Computed values

| crystal | symmetry | system | method | remark | result |
|---|---|---|---|---|---|
| Fr2NiH4 | I4/mmm, tetragonal | at 4.5 GPa | HSE | doubtful | hole conductivity effective mass (directional harmonic mean) 6.813 m_e |
| WMoAs2Br2 | P3m1, trigonal | +1% biaxial strain in the (0001) plane | evGW0@PBEsol | - | calculated minimum vertical band gap 1.319 eV |
| ZnAl5 | Cmmm | - | PBEsol+D3(BJ) | - | electronic density of states near the Fermi level (within about 0.2 eV) 0.342 states/eV per atom |
| GdScSi | I4/mmm, tetragonal | - | GGA-PBEsol | - | magnetization M 2.61 μB/atom |
| InGaS3 | P61, hexagonal | -1% biaxial strain in the (0001) plane | PET-OMAD-S (machine-learned potential) | - | strain energy per atom 0.846 meV/atom; mean in-plane stress σ∥ (positive = tensile) -0.602 GPa |
| Sr2Ca2Sn3GeN4 | Pm, monoclinic | - | GGA-PBEsol | - | formation energy from the elements -0.59 eV per atom |
| K2CdSiTe4 | I-42m, tetragonal | - | GGA-PBEsol | without LO-TO splitting | ω_max(Γ) 335 1/cm |
| Hf2ZrVMn2Si4 | Cm, monoclinic | - | GGA-PBEsol | - | V/N 15.0 A^3/atom |
| A15 Nb3Au | - | - | GGA-PBEsol | - | electronic density of states near the Fermi level (within about 0.2 eV) 1.455 states/eV per atom |
| MnTaSe3 | P21/m | at 4 GPa | PBEsol+DMFT | - | highest long-lived on-site d-electron moment in the paramagnetic (PM) phase 3.594 μB; max. instantaneous d moment 3.760 μB |
| Rb2NaCoH6 | P-3m1, trigonal | - | HSE | - | V/N 16.8 A^3/atom |
| CuZrP2 | P4/nmm | at 3 GPa | r²SCAN | - | calculated band-gap energy 0.00 eV |